Calculated properties

Within DFT-r2SCAN, a Ga atom (bonded to 4 O at 1.82 to 1.84 Å) in amorphous In-Ga oxide (In:Ga = 1:5) (defect-free, quenched sample 6) (remark: such values missed their lab check; a learned potential made the glass) is found to have a ⁷¹Ga quadrupole coupling C_Q (eQV_zz/h) of -10.5 MHz and an asymmetry parameter η of the electric field gradient tensor of 0.78. A Ga atom (bonded to 5 O; 3.91 Å from the defect) at an O vacancy with one H 2.4 Å away (charge -1; as H on metal; the missing O was bonded to 2 Ga and 1 Zn; the metals nearest to the vacant site are Ga at 1.5 Å, Zn at 1.7 Å, Ga at 2.1 Å, Ga at 2.6 Å and Ga at 2.9 Å) in amorphous Ga-Zn oxide (Ga:Zn = 5:1) was studied in HSE06 on r2SCAN geometries (remark: such values missed their lab check; a learned potential made the glass; metals trap two of the electrons), where its ⁷¹Ga quadrupole coupling C_Q (eQV_zz/h) equals 20.5 MHz. A Ga atom (bonded to 4 O; 3.16 Å from the defect) at interstitial H (charge -1; as H on metal; nearest metals In at 1.9 Å, In at 2.0 Å, Ga at 3.2 Å, Ga at 3.2 Å and In at 3.5 Å) in amorphous In-Ga oxide (In:Ga = 1:2) was studied in LAK on r2SCAN geometries (remark: such values missed their lab check; a learned potential made the glass; usually not the lowest form at this charge; includes a lasting rearrangement of the glass; the sign means little, as η is near 1), where its ⁷¹Ga quadrupole coupling C_Q (eQV_zz/h) equals -13.6 MHz. A Ga atom (bonded to 4 O; 3.66 Å from the defect) at interstitial H (charge -1; as H on metal; nearest metals Ga at 1.6 Å, Zn at 1.8 Å, Ga at 2.9 Å, Ga at 3.2 Å and Zn at 3.2 Å) in amorphous gallium zinc oxide with an atomic Ga:Zn ratio of 2:1 was studied in HSE06 on r2SCAN geometries (remark: such values missed their lab check; a learned potential made the glass; usually not the lowest form at this charge), where its ⁷¹Ga quadrupole coupling C_Q (eQV_zz/h) equals -16.0 MHz. Within DFT-r2SCAN, a Ga atom (neighbours O at 1.89, 1.92, 1.93 and 2.17 Å; H at 1.59 Å; nearest metal Ga at 2.93 Å; 1.59 Å from the defect) at an O vacancy holding one H (charge -1; as H on metal; the missing O was bonded to 3 Ga; nearest metals Ga at 1.4 Å, Ga at 1.5 Å, Ga at 2.6 Å, Ga at 2.8 Å and Ga at 3.4 Å) in amorphous-phase Ga<sub>2</sub>O<sub>3</sub> (remark: such values missed their lab check; a learned potential made the glass; the structure isn't a minimum in HSE06; metals trap two of the electrons) is found to have a ⁷¹Ga quadrupole coupling C_Q (eQV_zz/h) of 39.2 MHz and an asymmetry parameter η of the electric field gradient tensor of 0.79. Within LAK on r2SCAN geometries, a Ga atom (bonded to 4 O; 3.03 Å from the defect) at an O vacancy (charge +2; the missing O was bonded to 1 In and 3 Ga; nearest metals Ga at 2.2 Å, Ga at 2.3 Å, Ga at 2.3 Å, In at 2.7 Å and Ga at 3.0 Å) in amorphous indium gallium oxide with an atomic In:Ga ratio of 1:1 (remark: such values missed their lab check; a learned potential made the glass) is found to have a ⁷¹Ga quadrupole coupling C_Q (eQV_zz/h) of -13.1 MHz. Within HSE06 on r2SCAN geometries, a Ga atom (bonded to 4 O; 3.52 Å from the defect) at an O vacancy holding one H (charge +1; as H on metal; the missing O was bonded to 1 In, 1 Ga and 1 Zn; nearest metals Ga at 2.1 Å, Zn at 2.1 Å, In at 2.7 Å, Ga at 2.7 Å and Zn at 3.1 Å) in amorphous In-Ga-Zn-O (In:Ga:Zn = 1:4:1) (remark: such values missed their lab check; a learned potential made the glass) is found to have a ⁷¹Ga quadrupole coupling C_Q (eQV_zz/h) of -18.1 MHz. A Ga atom (bonded to 4 O; 3.22 Å from the defect) at interstitial H (charge -1; as H on metal; nearest metals Zn at 1.6 Å, Ga at 1.7 Å, Zn at 3.0 Å, Ga at 3.2 Å and In at 3.3 Å) in a-InGaZnO<sub>4</sub> model prepared by cooling at 3 K/ps was studied in HSE06 on r2SCAN geometries (remark: such values missed their lab check; a learned potential made the glass; usually not the lowest form at this charge), where its ⁷¹Ga quadrupole coupling C_Q (eQV_zz/h) equals -20.6 MHz. A Ga atom (with a share of the trapped electrons; neighbours O at 1.83, 1.90 and 1.91 Å; nearest metal Ga at 2.43 Å; 1.72 Å from the defect) at an O vacancy (charge 0; the missing O was bonded to 2 Ga and 1 Zn; nearest metals Ga at 1.2 Å, Ga at 1.7 Å, Zn at 2.7 Å, Ga at 3.1 Å and Zn at 3.3 Å) in amorphous gallium zinc oxide with an atomic Ga:Zn ratio of 1:1 was studied in DFT-r2SCAN (remark: such values missed their lab check; a learned potential made the glass), where its ⁷¹Ga quadrupole coupling C_Q (eQV_zz/h) equals 17.4 MHz and its asymmetry parameter η of the electric field gradient tensor equals 0.83.